DFT results

Task: estimate the DFT-HSE06 result for a gallium atom occupying an iron lattice site in FeCo2Si in Fm-3m (1/8 substitution).
Answer: density of states within about 0.4 eV of the Fermi energy 0.115 states/eV per atom, spin polarisation of the electronic states near the Fermi level 98.58 %, total spin moment m_s of the cell 43 Bohr magnetons and largest local magnetic moment (spin contribution) 3.289 Bohr magnetons

Q: What does HSE12s give for Hf2Ge in I4/mcm?
A: The density of states within about 0.4 eV of the Fermi energy is 0.309 states/eV per atom.

Q: What does DFT-r2SCAN give for a ruthenium atom occupying an iron lattice site in Fe2O3 in R-3c (1/16 substitution)?
A: The density of states within about 0.4 eV of the Fermi energy is 0.309 states/eV per atom, the spin polarisation of the electronic states near the Fermi level is -82.13 %, the total spin moment m_s of the cell is 52 Bohr magnetons and the largest local magnetic moment (spin contribution) is 3.932 Bohr magnetons.

Task: estimate the DFT-PBEsol result for a neutral Hf vacancy (next to 4 C and 2 N) in Hf5C4N in C2/m (30-atom cell).
Answer: density of states within about 0.4 eV of the Fermi energy 0.232 states/eV per atom

Task: estimate the DFT-r2SCAN result for a copper atom occupying a gold lattice site in Au3Co2Ti3 in P-62m (1/9 substitution).
Answer: density of states within about 0.4 eV of the Fermi energy 0.645 states/eV per atom

Task: estimate the rVV10 result for P substituting for Se (6-fold site) in As8Se3 in R-3m (1 in 12).
Answer: density of states within about 0.4 eV of the Fermi energy 0.126 states/eV per atom

Task: estimate the DFT-r2SCAN result for a phosphorus atom occupying a tellurium lattice site (site 4 of 4) in MoNbTa2Te8 in Imm2 (dopant: P, 12.5%) (remark: doubtful: the cells may differ in a second way, such as a distortion that only some of them made, so their differences needn't come from the stated change).
Answer: density of states within about 0.4 eV of the Fermi energy 0.527 states/eV per atom

Q: What does optB88-vdW give for Ni2MoSi2 in P4/mbm?
A: The density of states within about 0.4 eV of the Fermi energy is 0.266 states/eV per atom.